First-principles data

compound  case  functional  remark  Arrhenius activation energy for product desorption into the gas phase at 250 °C [eV]  decadic logarithm of the rate constant for release of the gaseous product from the surface in s⁻¹ at 250 °C
non-crystalline SiO₂ with 4.1 surface OH groups per square nanometer  reaction [C2H3O2]* + Hf(MeCp)2Me2 → Me* + [C2H3O2]Hf(MeCp)2Me (Hf(MeCp)2Me2 = dimethylbis(methylcyclopentadienyl)hafnium) at a full inhibitor layer of acetic acid (bound by AcOH + OH* → C2H3O2* + H2O; 3.4 per nm²), supercell area 1.45 nm², p_gas = 10 Pa  transition-state theory on rev-vdW-DF2//r2SCAN+rVV10  not checked against measurements; one patch of a glass that a learned potential made; the separated products may be too high; the slab has a lower form; with estimated vibrations  0.91  10.2